First-principles data

1. MgCd2O3 (magnesium cadmium oxide) [#164], -1% (0001) biaxial strain: MACE-MPA-0 (machine-learned potential) total energy per atom referenced to zero strain 1.753 meV per atom, mean in-plane stress σ_∥ (positive = tensile) -2.297 GPa
2. TaW4CN4 [P-6m2], +1% biaxial strain in the (0001) plane: PET-OMAD-S (machine-learned potential) total energy per atom referenced to zero strain 3.661 meV per atom, mean in-plane stress σ_∥ (positive = tensile) 5.658 GPa
3. HfSi3CGe3 [#25], -3% (100) biaxial strain: DFT-PBEsol total energy per atom referenced to zero strain 18.20 meV per atom, mean in-plane stress σ_∥ (positive = tensile) -4.926 GPa
4. CsRbSnF6 (cesium rubidium tin fluoride) [#156], +1% (10-10) biaxial strain: DFT (LDA) total energy per atom referenced to zero strain 0.655 meV per atom, mean in-plane stress σ_∥ (positive = tensile) 0.647 GPa
5. ordered Hg0.5Zn0.5S0.5Se0.5 [#160], +3% (0001) biaxial strain: DFT (LDA) total energy per atom referenced to zero strain 14.46 meV per atom, mean in-plane stress σ_∥ (positive = tensile) 3.254 GPa
6. rhombohedral lanthanum aluminate, +1.6% (0001) biaxial strain: DFT-PBE total energy per atom referenced to zero strain 6.793 meV per atom, mean in-plane stress σ_∥ (positive = tensile) 6.271 GPa
7. ordered Sr0.5Ca0.5TiO3 [#65], (001) plane strained biaxially by +2%, remaining dimensions unchanged: RPBE+U total energy per atom referenced to zero strain 9.953 meV per atom, mean in-plane stress σ_∥ (positive = tensile) 6.210 GPa
8. Cd3STe2 [I-4m2], +1% biaxial strain in the (100) plane: DFT-PBE total energy per atom referenced to zero strain 1.195 meV per atom, mean in-plane stress σ_∥ (positive = tensile) 0.671 GPa
9. NbWTi2O8 (niobium tungsten titanium oxide) [#44], +2% strain along [010], no Poisson relaxation: PET-MAD-S 1.6 (machine-learned potential) total energy per atom referenced to zero strain 6.316 meV per atom, applied uniaxial stress (σ > 0 for tension) 8.999 GPa
10. Al5GaP6 (aluminum gallium phosphide) [#157], +0.8% (0001) biaxial strain: PET-MAD-S 1.6 (machine-learned potential) total energy per atom referenced to zero strain 1.521 meV per atom, mean in-plane stress σ_∥ (positive = tensile) 1.477 GPa
11. AgBiPCl [#31], uniaxially strained by +1.5% along [100]: r2SCAN+rVV10 total energy per atom referenced to zero strain 0.918 meV per atom, applied uniaxial stress (σ > 0 for tension) 0.836 GPa
12. NaBaZrBiO6 [F-43m], +2.4% biaxial strain in the (001) plane, other dimensions held: DFT-PBE total energy per atom referenced to zero strain 15.81 meV per atom, mean in-plane stress σ_∥ (positive = tensile) 6.925 GPa